Computed values

Task: estimate the HSE06 result for a B atom occupying a Si lattice site neighboring a Ge atom occupying a Si lattice site in α-quartz SiO₂ in P3₂21 (charge +1, spin 1, about C1 symmetry, nucleus: B with 4 O at 1.41 to 1.46 Å, part of the defect, 1.46 Å from the atom with the most spin) (remark: HSE06, which gave the structure, may spread the hole too far; in a test radical the isotropic part was over 25% off the all-electron value).
Answer: principal ¹¹B hyperfine value (smallest in size) -16.1 MHz, principal ¹¹B hyperfine value (middle in size) -19.0 MHz, principal ¹¹B hyperfine value (largest in size) -20.2 MHz and core-polarization part of the isotropic ¹¹B hyperfine coupling 2.05 MHz

Q: What does HSE06 ΔSCF on r2SCAN+rVV10 geometries give for a Si atom (in C6H16NSi; bonded to 2 H and N, and to O of the surface) of reacted SiH3(NiPr2) (split into C6H16NSi (on Ga and O) and H (on Zn)) on bare a-InGaZnO₄ (θ = 0.86 nm⁻²) (remark: not checked against measurements; one small patch, and a learned potential made the glass; other products may be lower)?
A: The core-level Si 2p3/2 binding-energy shift (relative to Si bonded to 3 H and N in gaseous SiH3(NiPr2)) is 1.26 eV.

Task: estimate the HSE06 result for a N interstitial defect in Si (charge 0, spin 1/2, about Cs symmetry, nucleus: Si with 1 N at 1.77 Å and 3 Si at 2.33 to 2.46 Å, 3.01 Å from the atom with the most spin) (remark: the isotropic part lacks core polarization).
Answer: isotropic ²⁹Si hyperfine coupling a -54.8 MHz and axial ²⁹Si hyperfine coupling b (A∥ = a + 2b) -1.47 MHz

Task: estimate the transition-state theory on rev-vdW-DF2//r2SCAN+rVV10 result for the etch step *Mo + *OH + HCl(g) → *Mo-Cl + H2O(g) (HCl turning OH into H2O; once the site has reacted with 1 HCl) on Mo(110), with half a layer of O in threefold hollows (2×1) (in-plane supercell area: 1.12 nm2) (remark: not checked against measurements).
Answer: log10 of the rate of crossing the barrier in s⁻¹ (from the gas at 1 Torr, per free site, 25 °C) 2.9, log10 of the rate of crossing the barrier in s⁻¹ (from the gas at 1 Torr, per free site, 250 °C) 3.1, log10 of the rate of crossing the barrier in s⁻¹ (from the gas at 1 Torr, per free site, 600 °C) 3.3, log10 of the rate constant of crossing the barrier in s⁻¹ (from the adsorbed state, 25 °C) 5.8, log10 of the rate constant of crossing the barrier in s⁻¹ (from the adsorbed state, 250 °C) 9.0 and log10 of the rate constant of crossing the barrier in s⁻¹ (from the adsorbed state, 600 °C) 10.7